Computed values

r2SCAN predicts that W substituting for Hf (next to 2 C and 1 N) in Hf4CN (space group Cmmm) (1 in 16) has a lattice constant a of 7.564 Å, a lattice constant b of 7.497 Å, a lattice constant c of 3.268 Å, a mean distance from the doped site to its 3 nearest neighbours of 2.165 Å and a change in volume per atom of -1.761 %.
r²SCAN+rVV10 predicts that Pd substituting for Se (site 1 of 2) in epsilon-InSe (space group P-6m2) (1 in 16) has a lattice constant a of 4.006 Å, a lattice constant c of 16.31 Å, a mean distance from the doped site to its 3 nearest neighbours of 2.667 Å and a change in volume per atom of -3.795 %.